## KAgSnCl6 (space group #149)
PBEsol results
bulk modulus K: 15 GPa

## Zr4AgGa (space group #97)
MACE-MPA-0 (machine-learned potential) results
bulk modulus K: 86 GPa